Computed values

1. bare CoSi2(111), ending in a Si-Co-Si trilayer, surface Co atom (bonded to 7 Si, and to Zr of the adsorbate; 0.6 Å below the adsorbate-free surface's top heavy atom; one of 3 alike) beside intact adsorbed ZrCp(NMe2)3, coverage 0.91 per nm²: r2SCAN+rVV10 (remark: partly dissociated, with a bond stretched by over 18%) shortest Co–Si bond 2.26 Å, largest bonded Co–Si distance 2.33 Å, Co(surface)-Zr(adsorbate) bond distance 3.22 Å